First-principles data

Ti3Se4STe (No. 8) / HSE06+D3(BJ) (remark: doubtful: it includes the strain energy of another functional's geometry) / energy of mixing from Ti3S5Te and Ti3Se5Te in the P31m structure -0.932 meV/atom